Computed values

formula; case; method; remark; result
5-layer MoS2 with AbA BcB AbA BaB AbA stacking; stacking sequence read from the bottom up, capital letters denote anions; rev-vdW-DF2; "not checked against measurements; this method probably binds layers somewhat too strongly"; areal binding energy per interlayer interface 22.72 meV/Å²
5-layer WSe2 slab with the stacking sequence AbA-BaB-AcA-BaB-AbA; stacking sequence read from the bottom up, capital letters denote anions; rev-vdW-DF2; "not checked against measurements; sensitive to the choice of valence shells"; areal binding energy per interlayer interface 22.79 meV/Å²
bilayer of GaSe-type GaInSe2 (Se-In-Ga-Se from the bottom) on SnSe2 sliding from AbC AccA to AbC BaaB stacking; stacking written from the bottom layer up, anion sites capitalized, lattice mismatch fully accommodated by strain; rev-vdW-DF2; "not checked against measurements; sensitive to the choice of valence shells"; "interlayer binding energy (in AbC AccA stacking) 17.04 meV/Å²; sliding barrier out of AbC AccA stacking 22.56 meV per unit cell; activation energy for interlayer sliding per unit area from AbC AccA stacking 1.738 meV/Å²; sliding barrier height leaving AbC BaaB stacking 11.75 meV per unit cell; ideal interlayer shear strength for sliding from AbC AccA stacking 344 MPa"
SnSSe (Se-Sn-S from the bottom) on HfSe2 bilayer as its top layer slides from the AbC AbC into the AbC BcA stacking; stacking written from the bottom layer up, anion sites capitalized, lattice mismatch fully accommodated by strain; r2SCAN+rVV10; not checked against measurements; "interlayer binding energy per unit area in AbC AbC stacking 16.86 meV/Å²; sliding barrier out of AbC AbC stacking 20.43 meV per unit cell; areal energy barrier to sliding, leaving the AbC AbC stacking configuration 1.685 meV/Å²; sliding energy barrier from AbC BcA stacking 8.53 meV per unit cell; ideal interlayer shear strength for sliding from AbC AbC stacking 349 MPa"
a bilayer of GaSe-type Ga2SSe (S-Ga-Ga-Se from the bottom) on SnS2 sliding from AbC AccA to AbC BaaB stacking; sites lettered from the bottom, anions in capitals, strained to a common lattice; LDA; "not checked against measurements; the LDA lacks long-range dispersion"; interlayer binding energy (in AbC AccA stacking) 9.50 meV/Å²
single PtSe2 sheet placed on a single polar sheet of CuBiP2S6; √3×√3/1×1 supercell, twist angle 30°, polar layer strained to match, its polarization pointing toward PtSe2, which is on its Cu side; optB86b-vdW; "not checked against measurements; sensitive to the choice of valence shells"; "layer-layer binding energy 21.76 meV/Å²; d_int (distance between the layers' facing atomic planes) 2.900 Å"
parallel bilayer of Bi2SeTe2 sliding from AbCaB CaBcA to AbCaB AbCaB stacking; stacking sequence read from the bottom up, capital letters denote anions; r2SCAN+rVV10; not checked against measurements; "interlayer binding energy (in AbCaB CaBcA stacking) 18.37 meV/Å²; sliding barrier (out of AbCaB CaBcA stacking) 32.64 meV per unit cell; sliding barrier per area (out of AbCaB CaBcA stacking) 2.052 meV/Å²; sliding barrier (out of AbCaB AbCaB stacking) 16.47 meV per unit cell; peak interlayer shear stress (out of AbCaB CaBcA stacking) 405 MPa"
monolayer boron phosphide on a polar monolayer of α-In2Se3-type Ga2S3; 2×2 on √3×√3 cells, rotated by 30°, the polar layer strained to fit, the polar layer's dipole towards boron phosphide, which lies on its fourfold side; r2SCAN+rVV10; not checked against measurements; "layer-layer binding energy 13.33 meV/Å²; d_int (distance between the layers' facing atomic planes) 3.660 Å; ΔV (vacuum above minus vacuum below) 1.545 V; electron transfer from the polar layer to boron phosphide -3.01 ×10¹² cm⁻²"
a bilayer of α-In2Se3-type Ga2Te3 (fourfold side up) on α-In2Se3-type Ga2Te3 (fourfold side down) sliding from AbBcA BaCcB to AbBcA CbAaC stacking; sites lettered from the bottom, anions in capitals; rev-vdW-DF2; "not checked against measurements; rough, as the gap is nearly or fully closed; a layer's own planes slip at some shifts, so it may keep its form only by symmetry; sensitive to the choice of valence shells"; layer-layer binding energy 20.13 meV/Å²
5-layer stack of BN in Ab Ca Ab Ba Ab stacking; stacking sequence read from the bottom up, capital letters denote anions; rev-vdW-DF2; "not checked against measurements; this method probably binds layers somewhat too strongly"; areal binding energy per interlayer interface 21.24 meV/Å²
4L GaS (AbbA/BccB/CbbC/BaaB); stacking sequence read from the bottom up, capital letters denote anions; LDA; "not checked against measurements; the LDA lacks long-range dispersion"; areal binding energy per interlayer interface 8.46 meV/Å²
parallel bilayer van der Waals heterostructure of MgCl2 on PtS2 undergoing interlayer sliding from AbC AbC to AbC BcA; stacking written from the bottom layer up, anion sites capitalized, lattice mismatch fully accommodated by strain; LDA; "not checked against measurements; the LDA lacks long-range dispersion"; interlayer binding energy per unit area in AbC AbC stacking 7.92 meV/Å²
a 3-layer stack of H-MoTe2 in AbA BcB CaC stacking; sites lettered from the bottom, anions in capitals; rev-vdW-DF2; "not checked against measurements; sensitive to the choice of valence shells"; areal binding energy per interlayer interface 22.73 meV/Å²
6-layer WS2 multilayer stacked AbA BcB CaC AbA BcB AbA from the bottom up; stacking sequence read from the bottom up, capital letters denote anions; r2SCAN+rVV10; not checked against measurements; areal binding energy per interlayer interface 22.39 meV/Å²
AbbA BccB-to-AbbA CaaC sliding transition of a parallel GaSe-type InS bilayer; stacking sequence read from the bottom up, capital letters denote anions; LDA; "not checked against measurements; the LDA lacks long-range dispersion"; layer-layer binding energy 9.71 meV/Å²
ZrSSe (S-Zr-Se from the bottom) on HfSe2 bilayer as its top layer slides from the AbC AbC into the AbC BcA stacking; stacking written from the bottom layer up, anion sites capitalized, lattice mismatch fully accommodated by strain; LDA; "not checked against measurements; rough, as the gap is nearly or fully closed; the LDA lacks long-range dispersion"; interlayer binding energy per unit area in AbC AbC stacking 13.24 meV/Å²
bilayer of MoSSe (S-Mo-Se from the bottom) over MoSSe (Se-Mo-S from the bottom) along the sliding path from AbA BcB to AbA CaC; under -2% biaxial strain, stacking listed bottom to top, anions in uppercase; rev-vdW-DF2; "not checked against measurements; sensitive to the choice of valence shells"; "layer-layer binding energy 22.95 meV/Å²; interlayer slip barrier 16.45 meV per unit cell; energy barrier per unit area for interlayer sliding 1.898 meV/Å²; critical shear stress for interlayer sliding 527 MPa"
bilayer of GaSe-type In2SeTe (Se-In-In-Te from the bottom) sliding from AbbA BaaB to AbbA CbbC stacking; stacking sequence read from the bottom up, capital letters denote anions; rev-vdW-DF2; "not checked against measurements; sensitive to the choice of valence shells"; "interlayer binding energy (in AbbA CbbC stacking) 16.35 meV/Å²; E_b,slide out of AbbA CbbC stacking 28.97 meV per unit cell; sliding barrier per area (out of AbbA CbbC stacking) 1.912 meV/Å²; sliding barrier out of AbbA BaaB stacking 16.36 meV per unit cell; peak interlayer shear stress (out of AbbA CbbC stacking) 389 MPa"
5L-MoSe2 (AbA BcB CaC AbA BcB); stacking sequence read from the bottom up, capital letters denote anions; optB86b-vdW; "not checked against measurements; sensitive to the choice of valence shells"; areal binding energy per interlayer interface 24.98 meV/Å²
a bilayer of α-In2Se3-type In2S3 (fourfold side down) on α-In2Se3-type In2S3 (fourfold side up) sliding from AcBbA BaAcB to AcBbA CbBaC stacking; sites lettered from the bottom, anions in capitals; rev-vdW-DF2; "not checked against measurements; a layer's own planes slip at some shifts, so it may keep its form only by symmetry; this method probably binds layers somewhat too strongly"; interlayer binding energy (in AcBbA CbBaC stacking) 15.73 meV/Å²
monolayer SnS2 on a polar monolayer of α-In2Se3-type In2Te3; 2×2 on √3×√3 cells, rotated by 30°, the polar layer strained to fit, the polar layer's dipole away from SnS2, which lies on its sixfold side; optB86b-vdW; "not checked against measurements; rough, as the gap is nearly or fully closed; sensitive to the choice of valence shells"; "layer-layer binding energy 16.26 meV/Å²; d_int (distance between the layers' facing atomic planes) 3.400 Å"
a bilayer of ZrSSe (Se-Zr-S from the bottom) on SnS2 sliding from AbC AbC to AbC BcA stacking; sites lettered from the bottom, anions in capitals, strained to a common lattice; rev-vdW-DF2; "not checked against measurements; sensitive to the choice of valence shells"; "interlayer binding energy per unit area in AbC AbC stacking 19.20 meV/Å²; sliding barrier out of AbC AbC stacking 28.96 meV per unit cell; areal energy barrier to sliding, leaving the AbC AbC stacking configuration 2.450 meV/Å²; sliding energy barrier from AbC BcA stacking 8.21 meV per unit cell; ideal interlayer shear strength for sliding from AbC AbC stacking 500 MPa"
stack of MoSe2, WSe2 and WSe2 (bottom to top) in AbA CaC BcB stacking; stacking written from the bottom layer up, anion sites capitalized, lattice mismatch fully accommodated by strain; rev-vdW-DF2; "not checked against measurements; sensitive to the choice of valence shells"; areal binding energy per interlayer interface 22.45 meV/Å²
0°-aligned (parallel) bilayer of CdBr2 on its sliding path from AbC–AbC to AbC–BcA stacking; stacking sequence read from the bottom up, capital letters denote anions; r2SCAN+rVV10; not checked against measurements; "interlayer binding energy (in AbC BcA stacking) 11.75 meV/Å²; sliding energy barrier from AbC BcA stacking 13.75 meV per unit cell; sliding barrier per area (out of AbC BcA stacking) 1.010 meV/Å²; sliding barrier out of AbC AbC stacking 13.37 meV per unit cell; peak interlayer shear stress (out of AbC BcA stacking) 223 MPa"
monolayer WS2 on a polar monolayer of α-In2Se3-type Ga2S3; 2×2 on √3×√3 cells, rotated by 30°, the polar layer strained to fit, the polar layer's dipole towards WS2, which lies on its fourfold side; rev-vdW-DF2; "not checked against measurements; this method probably binds layers somewhat too strongly"; layer-layer binding energy 15.27 meV/Å²
bilayer of GaSe-type Ga2SeTe (Se-Ga-Ga-Te from the bottom) on ZrSe2 sliding from AbC AccA to AbC BaaB stacking; stacking written from the bottom layer up, anion sites capitalized, lattice mismatch fully accommodated by strain; optB86b-vdW; "not checked against measurements; rough, as the gap is nearly or fully closed; sensitive to the choice of valence shells"; "interlayer binding energy (in AbC AccA stacking) 20.15 meV/Å²; sliding barrier out of AbC AccA stacking 22.05 meV per unit cell; activation energy for interlayer sliding per unit area from AbC AccA stacking 1.719 meV/Å²; sliding barrier height leaving AbC BaaB stacking 8.85 meV per unit cell; ideal interlayer shear strength for sliding from AbC AccA stacking 343 MPa"